Simulation summary

Te$_{2}$As$_{2}$S in #166, 2D sheet, 3 layers
functional: HSE12s
theoretical VBM–CBM gap: 1.1 eV

VCo3 in P63/mmc, (0001) surface, 6.0 Å film
functional: MEAM (force field)
surface energy: 2.1 J/m2